the reaction Ti(cyclo[CCHCHCHCH])* → Ti* + cyclo[CCHCHCHCH]* on Si-terminated C54-TiSi2(111) precovered with 8.8 Si per nm², 1.36 nm² cell; rev-vdW-DF2 (remark: the surface itself rearranges; the saddle is mainly another motion than the bond's breaking); titanium-carbon distance in the activated complex (bond being broken) 4.02 Å; rigid-slab imaginary frequency at the first-order saddle point, given as a positive number 47 1/cm; total net Bader charge of the adsorbed species in the TS geometry 0.12 e; zero-point energy contribution to the forward activation barrier -0.08 eV
decomposition of adsorbed Al(C2H5)2Br to adsorbed Al(C2H5)Br and adsorbed C2H5 on Al/Sc-terminated Al3Sc(111); rev-vdW-DF2 (remark: this method missed its lab check); activation barrier relative to the adsorbed reactant 0.51 eV; saddle-point energy with respect to the gaseous reactant -1.23 eV
an isolated pair of neutral Cr and Rb atoms, lowest electronic state found; scalar-relativistic r2SCAN; splitting between the two lowest-energy electron configurations found (R = 1.6 Å) 0.40 eV; splitting between the two lowest-energy electron configurations found (R = 1.8 Å) 0.98 eV; splitting between the two lowest-energy electron configurations found (R = 2.2 Å) 0.83 eV; splitting between the two lowest-energy electron configurations found (R = 2.4 Å) 0.79 eV; splitting between the two lowest-energy electron configurations found (R = 2.6 Å) 0.71 eV; splitting between the two lowest-energy electron configurations found (R = 2.8 Å) 0.65 eV
HfRuGe (space group P-62m), r2SCAN structure; r2SCAN with spin–orbit coupling; mean Fermi velocity vF 5.38 ×10⁵ m/s
B- and P-doped silica glass with B:P:Si = 3:2:14 (simulated as Si28B6P4O75), reaction Si-O + HF → Si-F + H-O of one molecule with one Si-O bond, one scissile bond of 1.6 Å selected for a low-lying transition state, with 4 O around the target Si and 2 Si around the leaving O, whose other bond is at 138° to it; r2SCAN+rVV10 (remark: the glass is a bond-switching model); ZPE(pre-reaction complex) − ZPE(free molecule) − ZPE(empty glass) 0.09 eV; ZPE correction to ΔE_rxn (relative to the separated gas molecule and glass) 0.11 eV
initially bare Ag(100), after adsorbing 9.0 Br per nm², reaction Br(g) → Br(surface), 1.33 nm² cell; RPBE//r2SCAN+rVV10 (remark: r2SCAN+rVV10 missed its lab check; a rebuilt layer, which a real surface needn't reach); mean ΔE_rxn from zero up to this coverage -2.03 eV
CH3N(CH3)CH2CHN(CH3)CH3 adsorbed on the Co (0001) facet; rev-vdW-DF2; minimum adsorbate–surface N–Co distance 2.10 Å; minimum adsorbate–surface C–Co distance 2.08 Å; minimum adsorbate–surface H–Co distance 1.80 Å; longest carbon-nitrogen bond length in the adsorbate 1.49 Å; d_C–H of the adsorbed species 1.15 Å; C–C bond distance in the adsorbate 1.54 Å
P21/c Hf0.5Zr0.5O2 with 12.5% of the cations replaced by Al, charge-balanced by O vacancies at 3.12% site concentration, in-plane cell vectors of the polar phase's (111) plane scaled by 0% biaxial strain, own orientation of lowest energy, one special quasi-random Hf14Zr14Al4O62 cell; r2SCAN+rVV10 (remark: the monoclinic phase is strongly distorted); effective coordination number (ECN) of Al 5.1; mean interatomic distance from Al to its bonded neighbors 1.885 Å; effective coordination number (ECN) of Hf 6.2; mean interatomic distance from Hf to its bonded neighbors 2.109 Å; effective coordination number (ECN) of Zr 6.0; mean interatomic distance from Zr to its bonded neighbors 2.115 Å
gas-phase reaction In(NCO)3 → In(NCO)2 + NCO; r2SCAN-D4//PBE0-D3(BJ) (remark: not checked against measurements); BDE at 298 K 320.7 kJ/mol
GaN(10-10), with one NH2 on each top Ga and one H on each top N, N atom (in C6H6N; bonded to H and C, and to Ga of the surface; accepting an H bond from N, donating an H bond to N) of the adsorbed product of the step NH2* + aniline → NHPh* + NH3, coverage 1.01 per nm²; HSE06 ΔSCF on r2SCAN+rVV10 geometries (remark: not checked against measurements; the product may have lower forms); N 1s binding energy minus that of N bonded to 2 H and C in gas-phase aniline -3.23 eV
Si–Ge bond cleavage in Si(GeH3)3-GeH3 (a cluster model of SiGe) by HF in aqueous solution, with 3 extra explicit water molecules and 1 M etchant, via an associative route; ωB97M-V/SMD//B3LYP-D4 (remark: this method missed its lab check; the change with temperature is unreliable; rough, as its top isn't a saddle; ωB97M-V's barriers for Ge and SiGe are far above those from measured etch rates); activation free energy at 80 °C (largest rise from the reactants or any earlier minimum) 132.9 kJ/mol; log10(k_Eyring/s⁻¹) per bond at 80 °C with 1 mol/L etchant -6.8
NF3 adsorbed on bare TiN(111), ending in Ti, coverage 1.08 per nm², reacted: split into N (on Ti) and 3 × F (on Ti), 3 F-N bonds opened; vdW-DF2 (remark: the same calculation in r2SCAN+rVV10 missed its lab check; other products may be lower); E_ads for reactive adsorption from the gas phase (negative if exothermic) -18.06 eV
W2C (space group P-31m), H migration by the interstitial mechanism, no tunneling, in the fastest direction, within the (001) plane, under 1 bar of H2, as if the solution stayed dilute and no compound formed; r2SCAN + harmonic transition-state theory (remark: not checked against measurements; reaching this path from the most stable site may cost more); common logarithm of the permeability coefficient in atoms per metre per second at 100 °C 5.5; common logarithm of the permeability coefficient in atoms per metre per second at 400 °C 11.5; common logarithm of the permeability coefficient in atoms per metre per second at 800 °C 14.2
Si–O bond scission in aqueous Si(OSiH3)F2-OSiH3, a molecular model of SiO2, by H2O with the aid of NH3, explicit solvation by 3 further H2O, 1 mol dm⁻³ etchant, associative mechanism as an alternative to the lowest route found; ωB97M-V/SMD//B3LYP-D4 (remark: this method missed its lab check); activation free energy at 25 °C (largest rise from the reactants or any earlier minimum) 64.0 kJ/mol
amorphous InGaZnO4 (cooled at 3 K/ps), O atom (bonded to 1 In and 3 Zn; 2.98 Å from the defect) at an O vacancy (charge 0; the missing O was bonded to 1 In, 1 Ga and 1 Zn; nearest metals In at 1.7 Å, Zn at 2.0 Å, Ga at 2.1 Å, Zn at 2.8 Å and Ga at 3.1 Å); r2SCAN meta-GGA (remark: such values missed their lab check; a learned potential made the glass; it may ionize in a larger cell); ¹⁷O quadrupolar coupling constant C_Q -3.60 MHz; η (EFG) 0.54
Hf0.5Zr0.5O2 with the monoclinic P21/c structure and 6.25% cationic substitution by Ge, unstressed, disorder represented by a single Hf15Zr15Ge2O64 quasirandom cell; r2SCAN+rVV10 (remark: not checked against measurements); computed energy band gap (counting any defect levels) 4.12 eV
one Ru atom on free-standing monolayer h-BN with a single B vacancy, at 2% biaxial tension, where it lands; r2SCAN+rVV10 (remark: this method missed its lab check); distance from the sheet's mid-plane 1.11 Å
MoO2(C2H5)I + H → MoO2I + C2H6 reaction with all species adsorbed on Mo(110); harmonic transition-state theory on r2SCAN+rVV10//rev-vdW-DF2 (remark: the same calculation in rev-vdW-DF2 missed its lab check on barriers; a bond is so stretched that an adsorbate may be little more than its pieces; only an estimate, as no saddle converged); log10 of the site-normalized backward rate constant in s⁻¹ at unit coverages, 300 °C 6.8
gas-phase dissociative electron attachment e⁻ + IrMeCl2 → IrMeCl + Cl⁻; CCSD(T)//ωB97X-D3(BJ) (remark: not checked against measurements; a ground state's spin is unsure); Eth (thermochemical, 0 K) 0.11 eV
a-TiO2 with an OH site density of 4.1 sites/nm², reaction Ru(tmm)(CO)3 → Ru(tmm)(CO)2* + CO (Ru(tmm)(CO)3 = tricarbonyl(trimethylenemethane)ruthenium) at a full inhibitor layer of (dimethylamino)trimethylsilane (bound by SiMe3(NMe2) + H* → SiC3H9* + C2H7N; 3.4 per nm²), less one molecule per cell,, at a gas pressure of 10 Pa, in a 1.46 nm² simulation cell; transition-state theory on HSE06-D3(BJ)//r2SCAN+rVV10 (remark: not checked against measurements; one patch of a glass that a learned potential made; with estimated vibrations); log10 of the net rate per site in s⁻¹ at 150 °C, for this reaction in the absence of competing ones -15.8; log10 of the net rate per site in s⁻¹ at 250 °C, for this reaction in the absence of competing ones -12.9; log10 of the net rate per site in s⁻¹ at 350 °C, for this reaction in the absence of competing ones -11.0
a-HfO2 with an OH site density of 6.7 sites/nm², reaction O-H* + HfCl4 → O-HfCl3* + HCl at a full inhibitor layer of acetylacetone (enol) (bound by Hacac + OH* → C5H7O2* + H2O; 3.3 per nm²), at a gas pressure of 10 Pa, in a 1.19 nm² simulation cell; transition-state theory on rev-vdW-DF2//r2SCAN+rVV10 (remark: not checked against measurements; from a constrained structure, not a true saddle; one patch of a glass that a learned potential made; the top may be a constrained point on the way into the layer; with estimated vibrations); common logarithm of the forward reaction rate coefficient (per second, from the adsorbed state) at 250 °C 3.6
model 2 of the a-SiO2/a-InGaZnO4 interface with a nearby O vacancy and added Cl, within non-crystalline InGaZnO4, 0.5 Å from interface no. 2; HSE06 hybrid DFT (remark: one site in one model); total spin moment in charge state +1 0.00 μB; shortest interatomic distance from the Cl atom to a bonded neighbour, In, charge state +1 2.535 Å; IAO charge of the Cl atom, charge state +1 -0.19 e
cubic Sc2O3 (space group Ia-3), W on Sc's site, on the 8a site with 6 O neighbours at a mean 2.12 Å; DD-RSH-CAM; dNN(W–O) at q = +3 1.91 Å; off-center distance of the W dopant, charge state +3 0.00 Å; dNN(W–O) at q = +2 1.97 Å; off-center distance of the W dopant, charge state +2 0.00 Å; dNN(W–O) at q = +1 2.02 Å; off-center distance of the W dopant, charge state +1 0.00 Å
second transition state in the aqueous cleavage of the Ga-O bond of Ga(OH)2(H2O)-OGa(OH)2(H2O) (a cluster model of Ga2O3) by HO2⁻ (keeping its O-O bond), 3 further explicit waters, etchant at 1 mol/L, a path on which the metal first binds the new group; at this point: H transfer; B3LYP-D4/C-PCM; length of the Ga–O bond to the leaving group 1.818 Å; abs(ν_imag) 407 1/cm
tetragonal (P42/nmc) HfO2:Al with Al at a cation-site fraction of 6.25% and compensating V_O at an O-site fraction of 1.56%, in-plane cell vectors of the polar phase's (001) plane scaled by +2% biaxial strain, own orientation of lowest energy, one special quasi-random Hf30Al2O63 cell; r2SCAN meta-GGA (remark: not checked against measurements; the tetragonal cell is distorted, and is tetragonal only on average); shortest axis of the pseudocubic unit cell 5.011 Å; intermediate pseudocubic lattice parameter 5.111 Å; max(apc, bpc, cpc) 5.349 Å
tetragonal ZrO2, Ni_i center; HSE06 hybrid DFT (remark: a lower state may be missing; this method missed its lab check on levels); E_ZPL (hole capture, initial charge +1) 3.66 eV; relaxation energy for hole capture in charge state +1 1.40 eV; avg. phonon energy (h⁺ capture at q = +1) 54 meV; lower bound on the electron–phonon coupling strength (Huang–Rhys S) for hole capture at defect charge +1 26.1; ΔEb (classical, nonradiative hole capture, q = +1) 0.90 eV; vertical emission energy for radiative hole capture by the +1 state 2.25 eV
H2O adsorbed on Si(100)-(2×1), with one NH2 and one H on each dimer, and every NH2 on the same side of the row, coverage 0.85 per nm², intact; RPA@PBEsol//r2SCAN+rVV10 (remark: not checked against measurements); binding energy to the surface (negative if bound) -0.40 eV
metathesis reaction NbF5 + SiH(CH3)3 → NbHF4 + SiF(CH3)3 in the gas phase; PW6B95-D3(BJ)//ωB97X-D3(BJ) (remark: not checked against measurements); activation enthalpy at 298 K relative to the separated reactants on the singlet surface 45.8 kJ/mol
MgCl2 (bulk) (space group R-3m), etch reaction MgCl2(s) + Hacnac(g) → MgCl(acnac)(g) + HCl(g) (acnac = 4-iminopent-2-en-2-olate); ωB97M-V//r2SCAN+rVV10 (remark: only r2SCAN+rVV10 has a lab check's verdict); overall reaction energy per atom removed 2.24 eV
Zn-site-doped ZnO (P63mc, [In]/([In]+[Zn]) = 2.78%, N_In = 1.2×10²¹ cm⁻³), neutral dopants in a periodic supercell, undoped r2SCAN lattice parameters, without SOC; LAK on r2SCAN geometries (remark: not checked against measurements); Fermi level referenced to the CBM in the charged, jellium-compensated undoped cell with as many conduction electrons 1.185 eV
gaseous ScCl3(SMe2), name: trichloro(dimethyl sulfide)scandium; ωB97X-D3(BJ); net atomic charge of scandium in the Hirshfeld scheme 0.45 e; Hirshfeld partial charge on each chlorine atom -0.27 e; Hirshfeld charge on the dimethyl sulfide ligand 0.35 e
HF/wz-ZnO(10-10) adsorption system (4.5 molecules nm⁻², initially bare surface), 1.34 nm² surface cell; rev-vdW-DF2//r2SCAN+rVV10 (remark: a rebuilt layer, which a real surface needn't reach); vacuum level shift relative to the unmodified surface, referenced to the electrostatic potential deep in the slab 0.77 eV